MnP-type RhSi(011), Si-terminated, with one top-plane Si replaced by H, b < a < c setting, H off-centre in the vacancy, vacancy formation included by r2SCAN+rVV10 on rescaled rev-vdW-DF2 geometries (remark: the same calculation in rev-vdW-DF2 missed its lab check on pure metals) → substitution energy of H for Si, H from gaseous ½ H2, Si returned to solid Si 1.61 eV, segregation energy relative to the equivalent site 4.2 Å below the surface (negative if this site is favored) -1.01 eV
reaction ZrCp2Cl2* + SiH3* → ZrCp2Cl* + SiH3Cl* on Si-terminated ZrSi2(021) (axes c < a < b) by rev-vdW-DF2 (remark: the barrier may be far too high, as the path may not begin at the reactant's lowest pose) → d(Zr–Cl) at the transition state for the bond being cleaved 3.38 Å, Cl–Si distance in the transition state, forming bond 2.25 Å, magnitude of the imaginary frequency at the transition state in the rigid-slab approximation 73 cm-1, net atomic Bader charges summed over the adsorbate in the transition state 0.00 e, ZPE difference between transition state and initial state -0.02 eV
alpha-Al2O3 (R-3c), Pt on Al's site, net spin 0 μB at charge +1 and 1 μB at charge 0 by HSE06 + one-dimensional multiphonon theory (remark: such values missed their lab check badly, and real capture can be far faster) → direct multiphonon hole capture cross-section at room temperature, charge state 0 2e-24 cm², direct multiphonon hole capture cross-section at 450 K, charge state 0 9.9e-24 cm², hole capture coefficient Cp at room temperature by direct multiphonon capture, initial charge state 0 1.6e-17 cm³/s, activation energy of the hole capture cross section near 300 K for charge state 0 0.07 eV
reaction AlH2(iPr-amd)* → AlH2* + iPr-amd* on Co(0001), iPr-amd: N,N'-diisopropylacetamidinate by harmonic transition-state theory on RPBE//rev-vdW-DF2 (remark: only an estimate, as no saddle converged; a reactant or product has no intact minimum; further bonds break past the saddle) → log10 of the forward rate constant in s⁻¹ at 200 °C -12.0, log10 of the forward rate constant in s⁻¹ at 300 °C -7.9, log10 of the forward rate constant in s⁻¹ at 400 °C -5.0, log10 of the reactive sticking coefficient at 300 °C -26.9
amorphous ternary oxide containing indium and zinc in a mole ratio of 1 to 5, O atom (neighbours Zn at 1.86 Å (which has 2 O), Zn at 2.01 Å (4 O), Zn at 2.01 Å (4 O), In at 2.15 Å (5 O); 3.23 Å from the defect) at interstitial H (charge -1; as H on metal; nearest metals Zn at 1.7 Å, Zn at 1.7 Å, Zn at 1.9 Å, Zn at 3.1 Å and Zn at 3.2 Å) by HSE06 on r2SCAN geometries (remark: such values missed their lab check; a learned potential made the glass; usually not the lowest form at this charge) → NQCC C_Q for ¹⁷O -2.88 MHz, ηQ 0.53
gas-phase dissociative electron attachment e⁻ + MnCp(CO)(N2) → Mn(CO)(N2)⁻ + Cp by PBE0-D3(BJ)//ωB97X-D3(BJ) (remark: not checked against measurements; a ground state's spin is unsure) → thermochemical reaction threshold ΔE(0 K) 2.74 eV
GaP (gallium monophosphide), Ga_{P} center, charge 0, spin 1, about C3v symmetry, nucleus: Ga with 4 P at 2.36 to 2.37 Å, 5.96 Å from the atom with the most spin, mean of 6 alike by PBEsol on HSE06 geometries (remark: the ground state is unsure) → integrated spin magnetization in the atom's Voronoi volume 0.018 electrons
CH3N(CH3)CH2C(CH3)O_ads → CH3CCH2N(CH3)CH3_ads + O_ads on aluminum-terminated NiAl(100) by optB88-vdW//rev-vdW-DF2 (remark: the same calculation in rev-vdW-DF2 missed its lab check) → transition-state energy relative to the adsorbed reactant 0.69 eV, transition-state energy relative to the gas-phase reactant -2.82 eV
MoO2Cl2 adsorbed on Br-terminated Si(100)-(2×1) with one Br per dimer atom, associative (non-dissociative) adsorption at 0.85 nm⁻² by RPBE-D3//r2SCAN+rVV10 (remark: not checked against measurements; at best metastable, as a reacted form is lower in r2SCAN+rVV10) → adsorption energy, negative when adsorption is favourable -0.34 eV
bixbyite In2O3 (Ia-3), Ga on In's site next to Mo on In's site, in its lowest form at each charge by DD-r2SCAN (remark: not checked against measurements) → relaxation volume in charge state +1 with the Fermi level at the valence band maximum -11.7 Å³, V_rel (q = +1, EF = CBM) -6.0 Å³
beta-gallia (No. 12), Se_{O} center, threefold O site, two Ga_oct neighbors, charge +2, off-center Se, free-carrier scattering neglected, 1e20 cm⁻³ defects, b < c < a axis convention by PBEsol (partly with r2SCAN force constants) + T-matrix and Boltzmann transport (remark: the same calculation in r2SCAN missed its lab check on dopants that give free carriers; the defect's scattering is probably a little low) → lattice contribution to the thermal conductivity parallel to a at room temperature 9.43 W m⁻¹ K⁻¹, κph (∥ b, T = 300 K) 14.0 W m⁻¹ K⁻¹, lattice thermal conductivity perpendicular to the ab plane at room temperature 12.0 W m⁻¹ K⁻¹
α-cristobalite SiO2(101) with 4.9 single silanols per nm², band of the antisymmetric C-H stretch of CH2 bonded to two C (one mode per cell) at the reacting site after the step Ru(chd)(CO)3 → Ru(chd)(CO)2* + CO (chd = 1,3-cyclohexadiene), 1.6 nm² cell by r2SCAN+rVV10 (remark: not checked against measurements; the product may have lower forms) → IR intensity per cell from the dynamic dipole normal to the surface 2.6 km/mol
near-interface H interstitial in the o-HfO2(100)/a-Al2O3 stack, 6.3 Å into orthorhombic HfO2 from interface 2, bonded to 1 O in charge state +1 and to 2 Hf in charge state -1 by r²SCAN (remark: one site in one model; shallow levels aren't counted; its depth differs with its charge) → stable charge q for EF at the VBM of orthorhombic HfO2 1 e, thermodynamically stable charge state at EF = E_CBM of orthorhombic HfO2 -1 e
equilibrium between [GeCl(H2O)2]⁺ + H2O and [GeCl(OH)(H2O)2] + H⁺ in water by PBE0-D3(BJ)/SMD//B3LYP-D4 with no outer waters and a literature proton hydration energy (remark: the same calculation in ωB97M-V/SMD missed its lab check; the method's mean absolute error on like measurements is 4.1 log units) → dissociation constant (pKa, 25 °C) -1.8
monoclinic hafnium dioxide, Si_{Hf}–V_{O}, at the O site with 3 Hf neighbors (average distance 2.08 Å), spin moment 0 μB in the +2 charge state and 1 μB in the +1 charge state by DD-r2SCAN (remark: one charge is never the lowest (negative U); such values missed their lab check) → vertical emission energy for radiative electron capture at charge state +2 0.52 eV, vertical defect-to-conduction-band transition energy, initial charge +1 3.37 eV
hexagonal boron nitride, Al_{B}–B_{N}, at the measured lattice, charge +1, spin 1/2, about Cs symmetry, nucleus: Al with 3 N at 1.77 to 1.99 Å, part of the defect, 2.19 Å from the atom with the most spin by PBEsol on HSE06 geometries (remark: the isotropic part lacks core polarization) → ²⁷Al isotropic hyperfine coupling constant 154 MHz, ²⁷Al anisotropic hyperfine constant b (A∥ = a + 2b) 14.9 MHz